Calculated properties

Q: What does r2SCAN meta-GGA give for an adsorbed La atom on Si-terminated LaSi2(112) (ThSi2 type) (unreconstructed, termination with the lowest surface energy) (remark: not checked against measurements; a lower path may exist; uses lower magnetic states in which it wasn't relaxed; this ideal face wouldn't be stable in equilibrium)?
A: The harmonic TST attempt frequency for the [-110] hop is 30 THz and the absolute value of the imaginary vibrational frequency at the transition state, along [-110] is 1.0 THz.

Q: What does r2SCAN meta-GGA give for an adsorbed Ru atom on Si-terminated RuSi(111) (CsCl type) (unreconstructed, termination with the lowest surface energy) (remark: not checked against measurements; this ideal face wouldn't be stable in equilibrium)?
A: The Vineyard attempt frequency ν* is 1.1 THz and the magnitude of the imaginary frequency at the transition state is 0.9 THz.

Q: What does r2SCAN meta-GGA give for the Al atom adsorbed on the Al-terminated (110) surface of CuAl (space group C2/m) (ideally truncated crystal, lowest-energy surface termination, cell angle beta of 125 degrees) (remark: not checked against measurements; this ideal face wouldn't be stable in equilibrium; the path runs obliquely to this direction)?
A: The harmonic TST attempt frequency for the [1-10] hop is 8.0 THz and the absolute value of the imaginary vibrational frequency at the transition state, along [1-10] is 1.4 THz.

Task: estimate the r2SCAN meta-GGA result for the Al adatom on Al-terminated D513 Cu2Al3(0001) (outermost atoms shifted to the lowest-energy configuration found without enlarging the as-cut cell) (remark: not checked against measurements; this form of the face wouldn't be stable in equilibrium).
Answer: Vineyard attempt frequency ν* 43 THz and magnitude of the imaginary frequency at the transition state 1.1 THz

Task: estimate the r2SCAN meta-GGA result for the Al vacancy on Al/Lu-terminated C15 Al2Lu(110) (unreconstructed, termination with the lowest surface energy) (remark: not checked against measurements; its lowest form is Al vacancy plus Al on Lu's site plus Lu on Al's site; uses lower magnetic states in which it wasn't relaxed; a lower electronic state may exist; this ideal face wouldn't be stable in equilibrium).
Answer: harmonic TST attempt frequency for the [-110] hop 6.1 THz and absolute value of the imaginary vibrational frequency at the transition state, along [-110] 3.9 THz

Q: What does r2SCAN meta-GGA give for the Au adatom on Al/Au-terminated fluorite AuAl2(110) (ideal truncation of the bulk crystal) (remark: not checked against measurements; may depend on the cell's size; this ideal face wouldn't be stable in equilibrium)?
A: The harmonic TST attempt frequency for the hop across [-110] is 1.6 THz and the size of the imaginary frequency along the reaction coordinate at the transition state, jump across [-110] is 1.0 THz.

Task: estimate the r2SCAN meta-GGA result for the Si adatom on Rh-terminated Pnma Rh2Si(100) (unreconstructed, termination with the lowest surface energy) (remark: not checked against measurements).
Answer: harmonic TST attempt frequency for the hop across [010] 35 THz and size of the imaginary frequency along the reaction coordinate at the transition state, jump across [010] 1.4 THz

Q: What does r2SCAN meta-GGA give for the Ru vacancy on the Al/Ru-terminated (112) surface of Os2Al3-type Ru2Al3 (unreconstructed, termination with the lowest surface energy) (remark: not checked against measurements; a lower path may exist; uses lower magnetic states in which it wasn't relaxed; this ideal face wouldn't be stable in equilibrium)?
A: The harmonic TST attempt frequency for the hop across [-110] is 56 THz and the size of the imaginary frequency along the reaction coordinate at the transition state, jump across [-110] is 2.6 THz.

Task: estimate the r2SCAN meta-GGA result for the Ni adatom on Al-terminated D513 Ni2Al3(10-10) (unreconstructed, termination with the lowest surface energy) (remark: not checked against measurements; a lower form of the defect may exist; uses lower magnetic states in which it wasn't relaxed).
Answer: harmonic TST attempt frequency for the [010] hop 67 THz and absolute value of the imaginary vibrational frequency at the transition state, along [010] 1.3 THz

Q: What does r2SCAN meta-GGA give for Al_ad on Al-terminated OsAl(111) (CsCl type) (unreconstructed, termination with the lowest surface energy) (remark: not checked against measurements; this ideal face wouldn't be stable in equilibrium; uses lower magnetic states in which it wasn't relaxed)?
A: The Vineyard attempt frequency ν* is 4.0 THz and the magnitude of the imaginary frequency at the transition state is 2.8 THz.

Q: What does r2SCAN meta-GGA give for atomic Lu(ads) on the Lu/Si-terminated (001) plane of CrB-type LuSi (ideal truncation of the bulk crystal) (remark: not checked against measurements; uses lower magnetic states in which it wasn't relaxed; this ideal face wouldn't be stable in equilibrium)?
A: The harmonic TST attempt frequency for the hop across [100] is 8.6 THz and the size of the imaginary frequency along the reaction coordinate at the transition state, jump across [100] is 0.6 THz.

Task: estimate the r2SCAN meta-GGA result for the Al vacancy on Al-terminated L12 Al3Sc(210) (unreconstructed, termination with the lowest surface energy) (remark: not checked against measurements; its lowest form is 2 × Al vacancy plus Al adatom; a lower form of the defect may exist; uses lower magnetic states in which it wasn't relaxed; this ideal face wouldn't be stable in equilibrium).
Answer: harmonic TST attempt frequency for the [001] hop 28 THz and absolute value of the imaginary vibrational frequency at the transition state, along [001] 1.3 THz

Task: estimate the r2SCAN meta-GGA result for the Si atom adsorbed on the Si-terminated (110) surface of Pt2Si (space group I4/mmm) (unreconstructed, termination with the lowest surface energy) (remark: not checked against measurements).
Answer: harmonic TST attempt frequency for the hop across [-110] 2.3 THz and size of the imaginary frequency along the reaction coordinate at the transition state, jump across [-110] 1.6 THz

Q: What does r2SCAN meta-GGA give for an adsorbed Ni atom on Al-terminated NiAl(111) (CsCl type) (unreconstructed, termination with the lowest surface energy) (remark: not checked against measurements; this ideal face wouldn't be stable in equilibrium)?
A: The Vineyard attempt frequency ν* is 10 THz and the magnitude of the imaginary frequency at the transition state is 2.3 THz.

Task: estimate the r2SCAN meta-GGA result for the Ni vacancy on Si-terminated fluorite NiSi2(111) (unreconstructed, termination with the lowest surface energy) (remark: not checked against measurements; a lower path may exist; a lower form of the defect may exist; this ideal face wouldn't be stable in equilibrium).
Answer: Vineyard attempt frequency ν* 86 THz and magnitude of the imaginary frequency at the transition state 3.3 THz

Task: estimate the r2SCAN meta-GGA result for the Al adatom on Al/Nb-terminated D022 Al3Nb(112) (ideal truncation of the bulk crystal) (remark: not checked against measurements; uses lower magnetic states in which it wasn't relaxed).
Answer: harmonic TST attempt frequency for the [11-1] hop 6.6 THz and absolute value of the imaginary vibrational frequency at the transition state, along [11-1] 1.8 THz